{"compound": "Cr4Cd2CAs", "space_group": "#164", "method": "DFT-PBEsol", "remark": "not the ground state; doubtful", "formation energy per atom [eV atom⁻¹]": 0.23}
{"compound": "Ir2NbGe2", "space_group": "I4/mmm", "method": "rev-vdW-DF2", "remark": "doubtful: it includes the strain energy of another functional's geometry", "formation energy per atom [eV atom⁻¹]": -0.04}
{"compound": "TlInSe", "space_group": "#12", "method": "DFT-HSE06", "remark": "doubtful: it includes the strain energy of another functional's geometry", "formation energy per atom [eV atom⁻¹]": -0.38}
{"compound": "HfTiAs", "space_group": "P-62m", "method": "DFT-PBEsol", "formation energy per atom [eV atom⁻¹]": -0.94}
{"compound": "C12H4F4Cl2O2", "space_group": "P-1", "method": "r2SCAN+D3(BJ)", "formation energy per atom [eV atom⁻¹]": -0.46}
{"compound": "Ta5CN4", "space_group": "#166", "method": "DFT-r2SCAN", "formation energy per atom [eV atom⁻¹]": -0.94}
{"compound": "BaBiSbB2O7", "space_group": "#146", "method": "DFT-PBEsol", "formation energy per atom [eV atom⁻¹]": -2.16}
{"compound": "Ag2CdGeSe2Te2", "space_group": "#1", "method": "PET-MAD-S 1.6 (machine-learned potential)", "formation energy per atom [eV atom⁻¹]": -0.21}